DFT results

[HSE06 hybrid DFT] alpha-aluminum(III) oxide (#167), complex of a substitutional La impurity at the Al site and interstitial O, charge +1, spin 1/2, about C1 symmetry, nucleus: O with 3 Al at 1.84 to 1.95 Å and 1 La at 2.52 Å, 3.34 Å from the atom with the most spin: ¹⁷O isotropic hyperfine coupling constant = -13.9 MHz, anisotropic part b of the ¹⁷O hyperfine interaction (A∥ = a_iso + 2b) = -8.88 MHz, ¹⁷O quadrupole coupling constant = 2.58 MHz, electric field gradient asymmetry parameter = 0.89, site spin magnetisation (Voronoi-cell integration) = 0.050 electrons, s-projected spin magnetization within the atom's PAW sphere = 0.002 electrons
[PBEsol on HSE06 geometries] monoclinic hafnium(IV) oxide (#14), complex of a substitutional Mg impurity at the Hf site and a substitutional Sc impurity at the Hf site, charge 0, spin 1/2, about C1 symmetry, nucleus: O with 3 Hf at 2.05 to 2.12 Å, 3.26 Å from the atom with the most spin: ¹⁷O isotropic hyperfine coupling constant = -8.13 MHz, anisotropic part b of the ¹⁷O hyperfine interaction (A∥ = a_iso + 2b) = -13.1 MHz, ¹⁷O quadrupole coupling constant = -0.97 MHz, site spin magnetisation (Voronoi-cell integration) = 0.082 electrons
[HSE06 hybrid DFT] baddeleyite (zirconium(IV) oxide), complex of a substitutional Al impurity at the Zr site and a substitutional N impurity at the O site, charge +1, spin 1/2, on the O site with 3 Zr at a mean 2.09 Å, about C1 symmetry, nucleus: O with 1 N at 1.39 Å and 3 Zr at 2.16 to 2.37 Å, 1.39 Å from the atom with the most spin (remark: this charge is never the stable one): ¹⁷O isotropic hyperfine coupling constant = -13.3 MHz, anisotropic part b of the ¹⁷O hyperfine interaction (A∥ = a_iso + 2b) = -24.8 MHz, ¹⁷O quadrupole coupling constant = -10.7 MHz, electric field gradient asymmetry parameter = 0.42, site spin magnetisation (Voronoi-cell integration) = 0.132 electrons, s-projected spin magnetization within the atom's PAW sphere = 0.002 electrons
[DD-PBE0 on HSE06 geometries] hafnium zirconate (HfZrO4) (#7), complex of a substitutional Mg impurity at the Hf site and a substitutional Si impurity at the Hf site, polar orthorhombic phase, Hf and Zr in alternate (001) planes, charge -1, spin 1/2, about C1 symmetry, nucleus: O with 1 Hf at 2.04 Å, 1 Zr at 2.15 Å and 1 O at 2.34 Å, with the most spin (remark: this charge is never the stable one): ¹⁷O isotropic hyperfine coupling constant = -39.7 MHz, anisotropic part b of the ¹⁷O hyperfine interaction (A∥ = a_iso + 2b) = -113 MHz, ¹⁷O quadrupole coupling constant = -12.1 MHz, site spin magnetisation (Voronoi-cell integration) = 0.727 electrons